Relaxed structures from a DFT study of a P vacancy near the interface of Al2O3 on In-terminated InP(001)

They can include metastable forms and reference structures, such as a clean host or a free molecule. Learned potentials proposed many of the starting structures, and made any amorphous part.

A periodic cell (Al58H2In56O98P47, charge +3), relaxed in r2SCAN:
261
Lattice="11.8136 0 0 0 11.8136 0 0.3338 0.4991 31.6408" pbc="T T T"
O 7.544 10.609 0.037
In 9.021 3.013 0.242
In 2.703 3.143 0.199
In 11.641 6.139 0.174
In 5.946 0.072 0.32
In 8.818 9.083 0.598
In 2.897 9.069 0.889
P 4.473 4.631 1.52
P 7.378 1.697 1.677
P 10.316 4.596 1.748
P 7.272 7.372 1.695
P 10.51 10.655 1.698
P 1.461 1.608 1.815
P 1.396 7.367 1.827
P 4.495 10.612 1.977
In 8.921 0.187 3.13
In 5.866 3.19 3.124
In 11.786 3.101 3.21
In 3.065 6.007 3.193
In 8.815 6.043 3.212
In 5.94 8.932 3.248
In 11.775 9.052 3.192
In 2.912 0.236 3.359
P 7.434 10.501 4.631
P 4.468 1.716 4.709
P 10.293 1.673 4.719
P 1.508 4.576 4.659
P 7.338 4.591 4.703
P 4.404 7.544 4.735
P 10.308 7.55 4.665
P 1.45 10.482 4.737
In 5.945 0.161 6.128
In 11.831 6.078 6.121
In 11.781 0.177 6.171
In 2.96 3.136 6.197
In 8.826 3.138 6.189
In 5.909 6.08 6.196
In 2.937 9.03 6.209
In 8.87 9.042 6.166
P 1.454 1.667 7.644
P 10.321 4.643 7.626
P 4.425 10.546 7.632
P 7.354 1.659 7.662
P 4.407 4.631 7.669
P 1.437 7.565 7.656
P 7.367 7.598 7.65
P 10.306 10.529 7.666
In 2.946 0.198 9.125
In 8.839 0.193 9.15
In 5.882 3.142 9.138
In 11.787 3.15 9.109
In 2.937 6.106 9.132
In 8.869 6.129 9.12
In 11.774 9.039 9.138
In 5.888 9.068 9.135
P 4.385 1.698 10.621
P 10.313 1.698 10.606
P 1.429 4.655 10.59
P 7.351 4.672 10.578
P 4.398 7.587 10.605
P 10.311 7.587 10.65
P 1.433 10.546 10.588
P 7.338 10.554 10.618
In 8.832 3.206 12.049
In 5.89 0.239 12.106
In 2.886 3.184 12.062
In 5.917 6.147 12.097
In 11.81 6.102 12.118
In 2.895 9.057 12.052
In 8.808 9.07 12.105
In 11.772 12.001 12.092
P 7.357 1.778 13.531
P 4.364 10.535 13.491
P 1.436 1.72 13.565
P 4.407 4.622 13.555
P 10.285 4.677 13.597
P 1.395 7.65 13.629
P 7.361 7.603 13.62
P 10.227 10.594 13.562
In 3.203 6.387 14.848
In 11.385 2.814 14.902
In 5.919 9.209 15.012
In 2.926 12.003 14.99
In 8.817 0.338 15.082
In 5.903 3.195 15.092
In 11.562 9.052 15.11
In 8.881 6.168 15.175
P 4.589 1.465 16.427
P 1.289 10.662 16.409
P 7.204 10.807 16.497
P 7.433 4.567 16.618
P 4.583 7.604 16.567
P 10.409 1.48 16.723
P 10.423 7.484 16.715
In 2.804 9.029 17.568
In 8.811 9.176 17.572
In 3.082 2.907 17.733
In 6.434 6.418 18.007
In 8.892 2.942 18.157
In 1.912 5.496 18.255
O 1.452 7.559 18.342
In 6.055 0.366 18.508
O 7.269 8.158 18.624
In 1.102 11.711 18.746
O 1.583 1.928 18.864
O 7.78 1.403 19.162
O 4.509 3.32 19.195
O 2.755 10.371 19.173
H 9.568 4.06 19.277
O 8.602 10.263 19.41
O 3.474 5.983 19.701
O 4.328 0.73 19.758
Al 0.773 8.167 19.826
O 5.647 10.285 19.847
O 0.841 4.579 19.89
O 11.177 9.197 19.946
O 6.134 5.842 20.014
Al 7.134 9.325 19.971
Al 4.715 4.793 20.062
Al 1.155 2.868 20.298
Al 4.012 10.886 20.332
O 11.645 11.637 20.342
Al 10.067 10.681 20.387
Al 4.393 2.22 20.815
O 11.746 7.017 20.875
O 2.221 8.306 20.926
Al 7.967 1.405 20.98
O 11.408 2.466 20.983
O 6.253 2.153 21.167
Al 3.135 6.845 21.198
O 9.539 0.479 21.336
O 2.64 2.936 21.279
Al 0.481 5.466 21.37
O 7.161 8.268 21.436
O 4.797 4.017 21.642
Al 6.245 6.732 21.594
Al 10.81 8.396 21.648
O 8.523 3.064 21.705
O 9.495 9.673 21.77
Al 11.355 0.829 21.901
O 3.151 10.635 21.921
Al 10.251 3.26 22.111
O 2.147 5.65 22.095
O 7.304 11.92 22.146
Al 6.725 3.654 22.167
O 4.582 6.972 22.159
O 10.924 4.892 22.341
O 4.272 1.089 22.361
Al 2.092 9.27 22.464
O 1.243 0.933 22.568
Al 3.09 4.107 22.642
O 6.962 5.434 22.576
O 9.753 7.409 22.707
O 0.291 9.136 22.651
Al 5.952 1.041 22.829
Al 8.368 8.621 22.806
Al 2.819 12.074 23.049
Al 8.914 11.479 23.057
O 10.79 11.523 23.315
O 10.971 2.291 23.412
O 6.481 2.665 23.606
Al 10.28 6.003 23.618
O 2.789 8.122 23.678
O 1.609 3.771 23.786
O 4.162 4.852 23.881
Al 1.065 2.068 23.978
Al 3.789 6.648 24.045
O 8.436 9.991 24.004
Al 11.765 10.284 23.993
O 7.508 7.694 24.103
O 1.791 10.449 24.129
O 8.775 1.131 24.166
Al 7.383 5.968 24.242
O 8.997 5.136 24.429
O 2.781 1.304 24.534
O 6.121 0.41 24.576
O 11.728 6.373 24.563
Al 7.28 1.733 24.844
Al 1.179 5.126 24.916
Al 10.281 1.607 25.07
O 5.159 6.883 25.11
Al 2.357 9.069 25.127
O 12.062 1.444 25.412
Al 5.046 4.773 25.426
O 2.617 5.977 25.437
Al 8.081 8.917 25.431
O 10.989 9.565 25.392
O 6.818 4.825 25.452
O 9.435 7.552 25.792
O 6.31 9.552 25.8
O 10.209 3.29 25.95
Al 8.537 4.09 25.911
Al 11.361 7.782 25.852
Al 5.985 11.256 26.039
Al 3.653 1.535 26.052
O 4.569 3.117 26.127
O 3.654 9.007 26.241
O 7.78 2.49 26.31
Al 5.294 8.195 26.349
O 1.247 8.347 26.273
O 9.723 0.436 26.479
O 1.041 4.336 26.505
O 4.516 11.938 26.731
Al 10.301 10.501 26.891
Al 0.722 1.025 27.022
O 8.66 9.673 27.001
O 4.567 5.406 27.134
Al 2.669 5.156 27.172
O 11.188 6.551 27.186
O 12.068 11.203 27.212
O 2.354 1.557 27.301
Al 11.387 3.624 27.252
Al 9.42 6.59 27.27
O 6.809 7.467 27.342
O 6.867 12.067 27.377
O 8.782 4.971 27.463
Al 8.404 1.171 27.567
Al 2.605 8.247 27.615
Al 4.842 3.718 27.891
O 11.511 2.037 28.074
O 2.075 6.557 28.111
O 4.451 7.865 28.148
Al 5.772 6.287 28.252
O 3.091 3.884 28.419
Al 7.936 8.725 28.374
O 10.929 9.358 28.399
Al 5.329 0.503 28.475
Al 0.41 6.17 28.527
O 4.858 2.174 28.629
O 6.328 4.559 28.582
O 8.842 2.572 28.766
O 11.69 4.49 28.83
O 9.046 7.347 28.776
O 2.027 9.604 28.764
Al 0.415 10.434 28.765
Al 3.04 2.01 28.925
Al 8.036 4.139 28.909
O 6.549 9.665 29.048
O 9.062 11.982 29.017
O 3.662 12.019 29.297
Al 10.406 1.317 29.361
Al 5.293 8.569 29.567
Al 10.271 8.301 29.737
O 11.749 7.158 29.821
O 11.676 11.786 29.834
O 8.815 9.453 29.938
Al 3.033 10.549 29.892
Al 7.801 10.975 29.879
O 6.367 12.136 29.929
O 5.947 6.956 29.961
O 1.757 2.212 30.172
Al 0.512 3.486 30.161
O 8.151 4.719 30.626
O 4.162 9.368 30.598
O 10.877 2.483 30.749
H 4.356 2.807 31.016
O 1.258 4.697 31.228
O 2.064 10.828 31.332
O 10.477 8.189 31.539
In 0.739 0.607 31.634
In 6.763 6.052 31.631

A periodic cell (Al58H2In56O98P47, charge +2, net moment 1 μB), relaxed in r2SCAN:
261
Lattice="11.8136 0 0 0 11.8136 0 0.3338 0.4991 31.6408" pbc="T T T"
In 0.513 0.143 0.063
In 8.985 3.055 0.142
O 7.901 10.864 0.108
In 2.76 3.312 0.206
In 11.508 6.297 0.161
In 6.065 0.041 0.421
In 8.925 9.235 0.901
In 2.936 9.082 0.991
P 4.522 4.754 1.534
P 7.413 1.778 1.695
P 10.29 4.645 1.69
P 1.552 1.718 1.813
P 1.359 7.404 1.839
P 7.317 7.488 1.758
P 10.653 10.782 1.851
P 4.553 10.634 2.03
In 5.895 3.275 3.123
In 8.967 0.305 3.181
In 11.822 3.194 3.167
In 3.067 6.065 3.199
In 8.847 6.089 3.235
In 0.048 9.105 3.296
In 2.977 0.326 3.368
In 5.976 8.983 3.351
P 4.548 1.771 4.731
P 10.372 1.768 4.737
P 1.55 4.611 4.676
P 7.383 4.634 4.728
P 10.365 7.573 4.703
P 7.508 10.562 4.669
P 4.424 7.572 4.772
P 1.556 10.552 4.782
In 6.008 0.214 6.143
In 0.077 6.112 6.138
In 11.843 0.24 6.165
In 3.007 3.173 6.191
In 8.883 3.194 6.202
In 5.946 6.115 6.206
In 3.007 9.086 6.247
In 8.929 9.078 6.175
P 1.53 1.688 7.669
P 7.446 1.679 7.687
P 4.476 4.636 7.689
P 10.4 4.66 7.66
P 1.518 7.585 7.681
P 7.434 7.614 7.666
P 4.523 10.569 7.671
P 10.393 10.556 7.666
In 3.018 0.213 9.118
In 8.924 0.202 9.142
In 5.961 3.158 9.13
In 11.86 3.163 9.121
In 2.999 6.107 9.128
In 8.927 6.142 9.111
In 5.969 9.08 9.145
In 11.852 9.07 9.122
P 4.485 1.688 10.622
P 10.413 1.671 10.635
P 7.465 4.643 10.601
P 1.504 4.66 10.624
P 4.503 7.55 10.62
P 10.392 7.598 10.636
P 7.448 10.544 10.644
P 1.516 10.552 10.606
In 2.966 3.15 12.033
In 2.978 9.027 11.995
In 5.989 0.241 12.08
In 11.873 0.194 12.121
In 8.948 3.177 12.064
In 6.019 6.108 12.087
In 11.825 6.093 12.104
In 8.909 9.051 12.095
P 4.478 10.474 13.439
P 4.502 4.564 13.549
P 1.525 1.738 13.587
P 7.453 1.761 13.562
P 10.418 4.599 13.634
P 7.503 7.538 13.636
P 1.468 7.625 13.602
P 10.363 10.523 13.603
In 3.195 6.268 14.792
In 3.022 11.964 14.846
In 5.995 9.119 14.935
In 8.961 0.315 15.005
In 5.972 3.173 15.105
In 8.911 5.976 15.131
In 11.791 9.063 15.131
In 11.959 3.232 15.19
P 4.809 1.246 16.344
P 7.398 10.672 16.39
P 1.392 10.765 16.415
P 4.591 7.563 16.475
P 10.378 1.722 16.628
P 7.399 4.581 16.684
P 10.473 7.383 16.699
In 2.901 9.066 17.442
In 8.852 9.071 17.609
In 6.308 6.437 18.024
In 3.335 2.028 18.073
In 11.984 0.485 18.177
In 8.842 3.031 18.2
O 1.405 7.944 18.401
In 6.298 11.993 18.377
O 7.249 8.153 18.634
O 1.398 2.12 18.701
In 11.854 6.409 18.67
O 7.812 1.415 19.159
O 4.481 3.3 19.179
H 9.635 4.155 19.255
O 2.679 10.14 19.286
O 8.579 10.293 19.356
O 4.116 0.768 19.698
O 3.392 6.019 19.65
O 0.615 4.718 19.841
Al 1.279 9.064 19.76
O 5.638 10.384 19.804
Al 4.563 4.816 20
O 6.062 5.803 20.001
Al 7.112 9.335 19.969
O 11.365 9.362 20.002
O 11.514 11.819 20.119
Al 1.058 3.025 20.183
Al 3.921 10.905 20.313
Al 10.055 10.719 20.36
O 11.556 6.963 20.702
Al 4.371 2.266 20.823
Al 7.922 1.434 20.985
O 11.366 2.541 20.966
O 6.214 2.171 21.131
Al 3.039 6.813 21.125
O 2.177 8.316 21.092
O 2.531 2.985 21.177
O 9.493 0.49 21.344
Al 0.365 5.516 21.431
O 7.079 8.264 21.407
O 4.697 4.011 21.604
Al 6.14 6.721 21.57
Al 10.88 8.403 21.561
O 9.477 9.587 21.609
O 8.479 3.087 21.691
Al 11.331 0.876 21.85
O 3.131 10.638 21.954
Al 10.203 3.29 22.136
Al 6.655 3.682 22.149
O 2.038 5.657 22.095
O 4.473 6.917 22.14
O 7.261 11.939 22.13
O 4.237 1.121 22.321
O 10.844 4.917 22.425
O 1.216 0.925 22.543
Al 2.99 4.1 22.593
O 6.853 5.447 22.578
Al 2.112 9.251 22.623
O 9.795 7.438 22.675
Al 8.391 8.598 22.717
O 0.292 9.094 22.69
Al 5.911 1.039 22.839
Al 8.905 11.529 23.034
Al 2.799 12.096 23.021
O 10.797 11.476 23.211
O 10.932 2.267 23.391
O 6.429 2.662 23.577
Al 10.162 6.065 23.693
O 1.543 3.744 23.751
O 2.83 8.113 23.788
O 4.08 4.752 23.875
O 8.489 10.002 23.885
Al 1.018 2.044 23.968
Al 3.758 6.571 24.01
O 7.544 7.721 24.04
Al 11.738 10.26 24.004
O 8.753 1.145 24.145
O 1.774 10.375 24.214
Al 7.128 6.039 24.284
O 2.752 1.247 24.535
O 8.849 5.21 24.456
O 6.094 0.419 24.585
O 11.668 6.38 24.59
Al 7.249 1.744 24.827
Al 1.116 5.116 24.888
O 5.273 6.856 24.859
Al 10.226 1.642 25.098
Al 2.37 9.004 25.257
Al 8.127 8.965 25.317
O 12.016 1.423 25.398
Al 4.971 4.519 25.388
O 6.706 4.747 25.422
O 2.555 5.968 25.388
O 10.956 9.582 25.416
O 6.323 9.57 25.59
O 9.41 7.595 25.748
O 10.159 3.329 25.947
Al 8.449 4.138 25.902
Al 11.329 7.786 25.884
Al 3.645 1.382 26.074
O 4.569 2.938 26.126
Al 5.375 8.171 26.07
Al 6.034 11.236 26.067
O 7.765 2.509 26.263
O 1.21 8.338 26.375
O 3.699 8.761 26.36
O 9.68 0.473 26.473
O 0.997 4.274 26.453
O 4.515 11.795 26.738
O 8.555 9.729 26.912
Al 10.226 10.533 26.901
Al 0.707 0.982 26.998
O 4.461 5.308 26.998
Al 11.356 3.6 27.242
Al 2.584 5.081 27.156
O 11.069 6.54 27.192
Al 9.302 6.648 27.239
O 6.551 7.443 27.232
O 12.027 11.178 27.235
O 2.348 1.438 27.309
O 8.624 5.048 27.439
O 6.893 12.094 27.399
Al 8.385 1.288 27.598
Al 2.57 8.087 27.748
Al 4.787 3.633 27.895
O 11.49 2.001 28.034
O 1.897 6.428 28.104
Al 5.539 6.317 28.256
Al 7.639 8.857 28.27
O 3.046 3.787 28.373
O 10.787 9.43 28.419
O 4.14 7.537 28.517
Al 5.356 12.152 28.539
O 4.859 2.06 28.616
O 6.14 4.617 28.631
Al 12.059 6.137 28.56
O 6.063 9.681 28.609
O 8.827 7.477 28.663
O 8.562 2.676 28.765
O 11.64 4.435 28.82
O 1.979 9.523 28.846
Al 0.388 10.37 28.772
Al 3.04 1.915 28.944
Al 7.869 4.254 28.911
O 9.197 12.113 29.018
O 3.66 11.942 29.338
Al 10.633 1.231 29.419
Al 5.151 8.549 29.56
Al 9.999 8.401 29.684
O 11.459 7.122 29.806
O 8.455 9.54 29.778
O 6.106 7.09 29.914
O 11.777 11.72 29.891
Al 3 10.496 29.969
Al 8.035 11.211 29.998
O 6.432 12.02 30.012
O 1.718 2.158 30.145
Al 0.548 3.502 30.176
O 8.114 4.839 30.611
O 10.897 2.488 30.726
O 4.151 9.363 30.705
H 4.281 2.995 30.857
O 1.272 4.75 31.189
O 10.369 8.443 31.437
O 2.095 10.829 31.43
In 6.792 6.22 31.635

A periodic cell (Al58H2In56O98P47, net moment 1 μB), relaxed in r2SCAN:
261
Lattice="11.8136 0 0 0 11.8136 0 0.3338 0.4991 31.6408" pbc="T T T"
In 6.454 5.709 0.003
In 0.512 0.132 0.074
In 8.985 3.048 0.147
O 7.879 10.847 0.119
In 2.759 3.302 0.23
In 11.511 6.282 0.169
In 6.051 0.042 0.423
In 8.914 9.219 0.899
In 2.924 9.079 0.991
P 4.498 4.77 1.533
P 7.386 1.791 1.686
P 10.264 4.654 1.69
P 1.519 1.724 1.819
P 1.334 7.417 1.84
P 7.285 7.495 1.751
P 10.624 10.789 1.841
P 4.52 10.652 2.024
In 5.863 3.286 3.129
In 8.934 0.313 3.178
In 11.788 3.205 3.178
In 3.03 6.073 3.209
In 8.812 6.101 3.24
In 11.828 9.12 3.301
In 2.94 0.334 3.382
In 5.941 8.999 3.352
P 4.497 1.8 4.726
P 10.318 1.794 4.725
P 1.497 4.637 4.675
P 7.334 4.659 4.723
P 10.314 7.601 4.694
P 7.459 10.59 4.658
P 4.373 7.599 4.759
P 1.503 10.575 4.783
In 5.951 0.24 6.149
In 11.784 0.273 6.172
In 2.951 3.2 6.203
In 8.832 3.221 6.21
In 5.883 6.139 6.209
In 11.828 6.141 6.15
In 8.872 9.105 6.181
In 2.947 9.101 6.255
P 7.353 7.656 7.644
P 4.448 10.604 7.649
P 1.457 1.731 7.66
P 7.376 1.722 7.671
P 4.399 4.682 7.684
P 10.324 4.706 7.657
P 1.442 7.62 7.678
P 10.317 10.606 7.651
In 2.93 0.237 9.119
In 5.89 3.204 9.134
In 11.796 3.221 9.135
In 8.826 6.183 9.119
In 5.881 9.114 9.146
In 11.776 9.128 9.125
In 8.842 0.248 9.151
In 2.914 6.143 9.157
P 4.417 1.707 10.578
P 10.318 1.742 10.605
P 1.432 4.694 10.64
P 7.33 4.726 10.599
P 4.394 7.628 10.609
P 10.267 7.686 10.591
P 1.432 10.599 10.604
P 7.343 10.596 10.619
In 2.949 3.167 12.042
In 8.832 3.25 12.038
In 5.872 0.258 12.098
In 11.773 0.264 12.106
In 5.852 6.177 12.134
In 11.737 6.226 12.06
In 2.876 9.075 12.058
In 8.783 9.117 12.111
P 1.455 1.757 13.547
P 7.337 1.819 13.505
P 10.256 4.749 13.521
P 4.354 10.551 13.497
P 4.355 4.658 13.564
P 7.346 7.628 13.622
P 1.376 7.683 13.585
P 10.24 10.629 13.559
In 0.263 3.603 14.933
In 2.443 5.739 14.921
In 8.843 0.409 15.001
In 5.865 3.234 15.046
In 5.807 9.123 15.022
In 2.905 12.032 14.961
In 8.873 6.179 15.133
In 11.549 9.024 15.05
P 10.355 2.055 16.312
P 4.582 1.477 16.415
P 4.356 7.384 16.373
P 1.262 10.664 16.401
P 7.207 10.815 16.432
P 7.384 4.605 16.61
P 10.427 7.47 16.695
In 2.798 8.963 17.484
In 8.772 9.144 17.471
In 3.102 2.917 17.748
In 6.235 6.475 17.906
In 8.846 3.025 18.143
In 1.949 5.433 18.275
In 6.066 0.359 18.436
O 1.48 7.487 18.358
O 7.226 8.139 18.547
In 1.189 11.647 18.747
O 1.589 1.879 18.864
O 7.803 1.401 19.136
O 4.574 3.248 19.214
O 2.792 10.276 19.165
H 9.549 4.015 19.364
O 8.638 10.202 19.365
O 3.495 5.915 19.726
O 4.35 0.667 19.768
Al 0.827 8.121 19.829
O 0.832 4.537 19.93
Al 7.155 9.278 19.907
O 5.675 10.237 19.852
O 6.147 5.819 19.968
O 11.249 9.162 19.952
Al 4.758 4.74 20.051
Al 1.164 2.827 20.286
Al 10.101 10.621 20.334
Al 4.045 10.816 20.315
O 11.667 11.604 20.307
Al 4.426 2.172 20.796
O 11.79 6.982 20.895
Al 7.986 1.38 20.951
O 11.434 2.417 21.014
O 2.257 8.259 20.957
O 6.279 2.124 21.17
Al 3.151 6.786 21.197
O 9.562 0.44 21.315
O 2.655 2.873 21.264
Al 0.48 5.424 21.401
O 7.188 8.223 21.383
Al 6.261 6.692 21.541
O 4.807 3.978 21.644
Al 10.861 8.369 21.643
O 8.543 3.025 21.723
O 9.537 9.629 21.718
Al 11.389 0.76 21.865
O 3.179 10.595 21.934
Al 10.271 3.214 22.13
O 2.162 5.604 22.127
O 4.599 6.897 22.146
O 7.333 11.905 22.142
Al 6.743 3.628 22.17
O 4.299 1.071 22.375
O 10.912 4.86 22.373
Al 2.136 9.219 22.5
O 1.266 0.874 22.58
Al 3.094 4.031 22.617
O 6.946 5.411 22.57
O 9.781 7.387 22.682
Al 8.399 8.593 22.737
O 0.331 9.095 22.676
Al 5.98 1.012 22.833
Al 8.959 11.471 23.014
Al 2.859 12.042 23.043
O 10.837 11.475 23.284
O 10.989 2.273 23.45
O 6.492 2.637 23.609
Al 10.223 5.985 23.632
O 2.847 8.066 23.7
O 1.606 3.709 23.764
O 4.144 4.721 23.901
O 8.498 9.981 23.926
Al 1.061 2.013 23.981
Al 3.797 6.533 24.004
Al 11.805 10.248 24.012
O 7.553 7.701 24.057
O 8.811 1.098 24.152
O 1.833 10.354 24.194
Al 7.207 6.003 24.27
O 8.915 5.18 24.457
O 6.15 0.389 24.602
O 2.795 1.215 24.561
O 11.694 6.339 24.575
Al 7.317 1.701 24.829
Al 1.159 5.087 24.872
O 5.289 6.826 24.881
Al 10.279 1.61 25.094
Al 2.402 8.95 25.183
Al 8.143 8.943 25.337
O 12.066 1.408 25.427
Al 5.035 4.516 25.406
O 6.768 4.747 25.439
O 2.586 5.957 25.38
O 10.994 9.559 25.412
O 6.345 9.551 25.618
O 9.426 7.589 25.768
Al 8.502 4.112 25.909
Al 11.347 7.757 25.861
O 10.197 3.304 25.97
Al 3.684 1.375 26.086
O 4.609 2.935 26.15
Al 5.399 8.147 26.07
Al 6.072 11.224 26.081
O 7.805 2.486 26.268
O 1.242 8.307 26.326
O 3.717 8.743 26.313
O 9.72 0.455 26.497
O 1.036 4.266 26.453
O 4.557 11.792 26.763
O 8.582 9.719 26.927
Al 10.259 10.512 26.893
Al 0.748 0.964 27.019
O 4.49 5.303 27.009
Al 11.401 3.581 27.243
Al 2.614 5.077 27.152
O 11.098 6.532 27.192
Al 9.33 6.638 27.249
O 6.58 7.436 27.245
O 12.061 11.16 27.239
O 2.386 1.433 27.328
O 8.66 5.035 27.447
O 6.927 12.081 27.419
Al 8.418 1.277 27.606
Al 2.589 8.089 27.707
Al 4.81 3.627 27.908
O 11.53 1.989 28.053
O 1.924 6.429 28.095
Al 5.561 6.311 28.257
Al 7.665 8.848 28.278
O 3.07 3.79 28.386
O 10.812 9.418 28.426
O 4.163 7.551 28.486
Al 5.377 12.153 28.543
O 4.882 2.06 28.64
O 6.167 4.61 28.633
Al 12.088 6.134 28.56
O 6.095 9.671 28.634
O 8.849 7.463 28.676
O 8.587 2.67 28.775
O 11.672 4.43 28.817
O 2.003 9.515 28.828
Al 0.409 10.36 28.778
Al 7.895 4.248 28.913
Al 3.064 1.915 28.963
O 9.209 12.113 29.046
Al 10.649 1.227 29.426
O 3.681 11.937 29.351
Al 5.161 8.541 29.56
Al 10.021 8.393 29.691
O 11.483 7.115 29.808
O 8.481 9.535 29.787
O 6.098 7.072 29.92
O 11.792 11.713 29.892
Al 3.014 10.487 29.963
Al 8.038 11.203 30.006
O 6.439 12.018 30.018
O 1.734 2.155 30.153
Al 0.562 3.495 30.181
O 8.122 4.84 30.612
O 10.908 2.486 30.731
O 4.153 9.347 30.706
H 4.28 2.965 30.89
O 1.277 4.748 31.194
O 10.375 8.428 31.444
O 2.088 10.815 31.412
